First-principles data

a (110)-oriented cubic Mg-Y-Cu compound MgYCu2 surface (Fm-3m, no. 225) (9.3 Å thin film) was studied in r2SCAN+D3(BJ)+SOC, where its surface energy equals 1.40 J/m2. Within HSE03, the (100) surface of BaSnNb2O8 (C2/m) (4.5 Å film) (remark: doubtful: it includes the strain energy of another functional's geometry) is found to have a surface energy of 1.54 J/m2.